{"compound": "tetragonal Co3NiSi8", "space_group": "No. 139", "system": "under biaxial strain of -2% in the (001) plane", "method": "DFT-PBE", "cell parameter a [angstrom]": 5.279, "lattice parameter c [angstrom]": 11.02, "mass density [g/cm^3]": 4.978, "mean nearest-neighbour (NN) spacing [angstrom]": 2.314, "shortest Co–neighbor distance in the first coordination shell [angstrom]": 2.312, "first-shell Co bond distance (max.) [angstrom]": 2.317}
{"compound": "monoclinic ordered Hf0.5Zr0.5Cl4", "space_group": "No. 3", "system": "under biaxial strain of +1% in the (100) plane", "method": "DFT (LDA)", "average volume per atom [Å3/atom]": 24.6}
{"compound": "hexagonal BaSe3V", "space_group": "No. 194", "system": "FM", "method": "DFT-PBE", "remark": "doubtful: it includes the strain energy of another functional's geometry", "heat of formation [eV per atom]": -1.18}
{"compound": "monoclinic AlGaInP3", "space_group": "No. 9", "method": "DFT (LDA)", "CBM effective mass [mₑ]": 0.11}
{"compound": "TaSi", "space_group": "Cmmm", "method": "DFT (LDA)", "bulk modulus B [GPa]": 199}
{"compound": "wolframite-type NbO4Sc", "space_group": "No. 13", "method": "DFT-PBEsol", "heat of formation [eV per atom]": -3.16}
{"compound": "cubic Ba2BiS6Ta", "space_group": "No. 225", "method": "DFT-PBEsol", "heat of formation [eV per atom]": -1.21}
{"compound": "Cu2GaScO4", "space_group": "P-3m1", "system": "+3.6% shear strain between [11-20] and [0001]", "method": "DFT-PBEsol", "E_strain [meV atom⁻¹]": 1.100, "σ_shear [GPa]": 0.836}
{"compound": "orthorhombic MoPt2Y", "space_group": "No. 38", "method": "DFT-PBEsol", "average volume per atom [Å3/atom]": 17.6}
{"compound": "rhombohedral F4LiSc", "space_group": "No. 166", "system": "at a pressure of 3 GPa", "method": "DFT (LDA)", "average volume per atom [Å3/atom]": 10.1}
{"compound": "monoclinic Ag2H2OS", "space_group": "No. 6", "method": "PBE+U", "remark": "doubtful: it relaxed to a cell whose proportions differ from the given one's by over 8%", "average volume per atom [Å3/atom]": 15.4}
{"compound": "rhombohedral HfO6SnZn2", "space_group": "No. 146", "system": "under biaxial strain of +2% in the (0001) plane", "method": "MACE-MPA-0 (machine-learned potential)", "remark": "doubtful", "average volume per atom [Å3/atom]": 12.2}